First-principles data

Mg3ZnIn (C2/m), (100) surface, 10.0 Å film | HSE06 (remark: doubtful: it includes the strain energy of another functional's geometry) | surface energy σ: 0.61 J m⁻²
PdAg2 (Pnma), (0 0 1) surface plane, 13.6 Å slab | PBEsol | surface energy σ: 1.27 J m⁻²